With PBEsol, we obtain for a (100) slab of Zr3Ga5 (space group Cmcm) (film thickness 8.8 Å) an electronic DOS in a window of about ±0.2 eV centered on the Fermi energy of 0.565 states/eV per atom. Calculations on P on the C site (PC) (next to 4 Si) in Ge3Si11C2 (space group P1) (site fraction 1/4) with LDA yield an electronic DOS in a window of about ±0.4 eV centered on the Fermi energy of 0.138 states/eV per atom. Calculations on a neutral Co vacancy in NbIrCo2 (space group P4/mmm) (32-atom cell, from the pure elements) with PBEsol yield an E_form of 2.28 eV. Calculations on Co2CuSn4 (space group R-3m) with PBEsol yield a calculated band gap E_g of 0.00 eV.